DFT results

## Ta4Nb2In3C3 (space group C2/c)
r2SCAN meta-GGA results
electron occupation of the 5d subshell per tantalum atom: 3.9
band center ε_5d − EF of occupied Ta states: -3.48 eV
electron occupation of the 4d subshell per niobium atom: 4.2
band center ε_4d − EF of occupied Nb states: -3.26 eV
electron occupation of the 5s subshell per indium atom: 1.1
band center ε_5s − EF of occupied In states: -6.31 eV

## tetragonal HfNbCu2Sn4 (space group P4mm, tetragonal)
r2SCAN meta-GGA results
electron occupation of the 5s subshell per tin atom: 1.3
band center ε_5s − EF of occupied Sn states: -8.03 eV
electron occupation of the 5p subshell per tin atom: 2.8
band center ε_5p − EF of occupied Sn states: -3.57 eV